| compound | symmetry | case | functional | remark | result |
|---|---|---|---|---|---|
| 4H-CSi | - | P_Si-Cl_C complex, in its lowest form at each charge | DD-r2SCAN | not checked against measurements | trap level Et − Ev (+1/0) 2.67 eV; shift per unit pressure of the (+1/0) defect level measured from the valence band edge, ET − EV 6 meV/GPa; pressure dependence of the (+1/0) level depth below EC, d(EC − ET)/dP -3 meV/GPa |
| wurtzite GaN | P63mc | Be on Ga's site next to Ca on Ga's site, net spin 1 μB at charge +1 and 0 μB at charge 0 | DD-r2SCAN | - | trap level Et − Ev (+1/0) 0.66 eV; trap depth Ec − Et (+1/0) 3.03 eV |